First-principles data

* Ti2Zr2MoC5 (space group No. 160): BEEF-vdW density of states within about 0.4 eV of the Fermi level 0.275 states/eV per atom
* ScIn2AlN4 (space group P2/m), Ge substituting for Al, 1 in 4: r2SCAN meta-GGA computed widest gap near the Fermi level 0.431 eV, computed gap between filled and empty levels 0.000 eV
* Cu2Rh2Al7 (space group No. 12): PET-OMat-S (machine-learned potential) elastic Debye temperature 436.0 K
* CaCu6Sb4 (space group P3), neutral Cu vacancy (10-fold site), 33-atom cell, from the pure elements: DFT-LDA (remark: doubtful: it includes the strain energy of another functional's geometry) formation energy 0.3 eV